Computed values

Compound	Space group	System	Functional	Relative weight of four-phonon (4ph) interactions in the overall scattering of heat-conducting phonons at room temperature from r2SCAN+U [%]	Phonon mean free path at 50% cumulative lattice thermal conductivity at room temperature (BTE, r2SCAN+U) [nm]
rhombohedral NaVO₂	R-3m, No. 166	temperature: 300	r2SCAN+U	5.55	16.4